Crystal, Symmetry, Case, Method, Result
D022 NbPd3, -, -, PBEsol, DOS within ~0.4 eV of EF 0.501 states/eV per atom
Hf2TaSn2Se10, C2/m, -, r²SCAN, DOS within ~0.4 eV of EF 0.172 states/eV per atom
tetragonal In2Mg4N, I41/amd, -, r2SCAN+rVV10, DOS within ~0.4 eV of EF 0.156 states/eV per atom
trigonal Hf2Se3Te, P3m1, "As on the Te site (As(Te)) (site 1 of 2), 1/8 substitution", SG4, DOS within ~0.4 eV of EF 0.191 states/eV per atom
trigonal Ga6RuSr2, P-3, "Cd on the Ga site (Cd(Ga)), 1/18 substitution", HSE06, DOS within ~0.4 eV of EF 0.346 states/eV per atom
BaMg6Zn4, P-6m2, "neutral Mg vacancy (11-fold site), 33-atom cell", r2SCAN+SOC, DOS within ~0.4 eV of EF 0.422 states/eV per atom
hexagonal Al3Ir, P63/mmc, "Li on the Ir site (Li(Ir)), x_Li = 12.5%", HSEsol, DOS within ~0.4 eV of EF 0.199 states/eV per atom
Mg2RuPt9, P4/mmm, "Au substituting for Pt (site 3 of 4), 1 in 18", r²SCAN, DOS within ~0.4 eV of EF 0.897 states/eV per atom
D019 Co3Mo, P63/mmc, "Ca on the Co site (Ca(Co)), 1/18 substitution", PBEsol, DOS within ~0.4 eV of EF 1.010 states/eV per atom; spin polarization around the Fermi energy -1.54 %; M_tot per cell 2.558 Bohr magnetons; maximum local spin moment 0.318 Bohr magnetons
tetragonal CdSn2Te3, I4/mmm, "neutral vacancy on the Cd sublattice (V(Cd)), supercell of 30 atoms", r²SCAN, DOS within ~0.4 eV of EF 0.271 states/eV per atom
tetragonal BiYZr, I4/mmm, "Pb on the Bi site (Pb(Bi)), 1/10 substitution", r2SCAN+rVV10, DOS within ~0.4 eV of EF 0.924 states/eV per atom
Mg4Zn3, R-3, "Cu substituting for Mg (next to 8 Mg and 6 Zn), 1 in 16", PBEsol, DOS within ~0.4 eV of EF 0.293 states/eV per atom